r2SCAN on HSE06 geometries predicts that a native Hf interstitial (Hf_i) in baddeleyite-type hafnium(IV) oxide (charge +1, spin 1/2, about C1 symmetry, nucleus: O with 5 Hf at 2.15 to 2.47 Å and 1 O at 2.43 Å, 2.47 Å from the atom with the most spin) has a nuclear quadrupole coupling constant of ¹⁷O of -2.19 MHz and a Voronoi atomic spin population ρ of 0.014 electrons. r2SCAN on HSE06 geometries predicts that the H-Cu pair (H_i–Cu_Zn) in wurtzite zinc monoxide in P6_3mc (charge +1, spin 1/2, about Cs symmetry, nucleus: O with 4 Zn at 1.97 to 1.98 Å, 5.14 Å from the atom with the most spin) has a nuclear quadrupole coupling constant of ¹⁷O of -0.60 MHz and a Voronoi atomic spin population ρ of 0.008 electrons. r2SCAN on HSE06 geometries gives Cu substituting for Ti (Cu_Ti) in anatase titanium(IV) oxide (charge -1, spin 1, about D2d symmetry, nucleus: O with 2 Ti at 1.88 to 1.94 Å and 1 Cu at 1.96 Å, 1.96 Å from the atom with the most spin, mean of 4 alike) a nuclear quadrupole coupling constant of ¹⁷O of -3.40 MHz and a Voronoi atomic spin population ρ of 0.123 electrons. r2SCAN on HSE06 geometries gives the Mg-F pair (Mg_Si–F_O) in α-quartz silicon(IV) oxide in P3_221 (charge 0, spin 1/2, about C1 symmetry, nucleus: O with 1 Si at 1.67 Å and 1 Mg at 1.99 Å, with the most spin) (remark: HSE06, which gave the structure, may spread the hole too far) a nuclear quadrupole coupling constant of ¹⁷O of -11.2 MHz and a Voronoi atomic spin population ρ of 0.695 electrons.